Simulation summary

With r2SCAN meta-GGA, we obtain for In$_3$SeS$_3$ (I$\bar{4}$3m, No. 217) an electric field gradient (EFG) V$_{zz}$ at sulfur nuclei of -3.36 ×10²¹ V/m², an EFG asymmetry (S) of 0.04, an absolute value of eQV_zz/h at the sulfur nucleus of 5.65 MHz and a highest S NQR frequency of 2.82 MHz.
Calculations on MgV$_4$O$_8$F$_4$ (P1, No. 1) with r2SCAN+U yield a single-crystal elastic constant C24 of 17.3 GPa, a single-crystal elastic constant C25 of 17.9 GPa, a single-crystal elastic constant C26 of 6.2 GPa, a single-crystal elastic constant C34 of 15.3 GPa, a single-crystal elastic constant C35 of 12.6 GPa and a single-crystal elastic constant C36 of -5.2 GPa.
Calculations on MoSi2-type Au$_2$Al (I4/mmm, No. 139) with r2SCAN meta-GGA yield a gold 5d density of states at the Fermi energy per eV per gold atom of 0.051 and an aluminum 3p density of states at the Fermi energy per eV per aluminum atom of 0.23.
With r2SCAN meta-GGA, we obtain for Y$_3$ZrIr$_8$ (R3m, No. 160) (remark: metallic, and in good metals electrons carry most of the heat) a B/G of 2.29, a longitudinal speed of sound of 4.89 km s⁻¹, a shear sound velocity of 2.57 km s⁻¹, an average elastic wave velocity v$_m$ of 2.87 km s⁻¹, a T$_{Debye}$ of 329 K and a lower limit of lattice thermal conductivity of 0.83 W/m·K.
With r2SCAN+U shifted to the HSE06 gap, we obtain for BaMn(SeO$_4$)$_2$ (R$\bar{3}$, No. 148) a n$_{⊥c}$ (λ = 589 nm) of 1.83 and a n$_c$(589 nm) of 1.78.
Calculations on La$_3$CuCo$_2$O$_9$ (P$\bar{3}$c1, No. 165) with r2SCAN+U yield a conduction-band effective mass of 2.10 m0.
Calculations on Sm$_2$ReC$_2$ (Pnma, No. 62) with r2SCAN meta-GGA yield a d$_{NN}$(Re–C) of 1.90 angstrom and a d$_{NN}$(Sm–C) of 2.55 angstrom.
With r2SCAN meta-GGA, we obtain for Ag$_2$InGaS$_4$ (I$\bar{4}$, No. 82) an electric field gradient (EFG) V$_{zz}$ at indium nuclei of -1.19 ×10²¹ V/m², an EFG asymmetry (In) of 0.00, an absolute value of eQV_zz/h at the indium nucleus of 22.2 MHz, a highest In NQR frequency of 3.71 MHz, an electric field gradient (EFG) V$_{zz}$ at gallium nuclei of 0.153 ×10²¹ V/m² and an EFG asymmetry (Ga) of 0.00.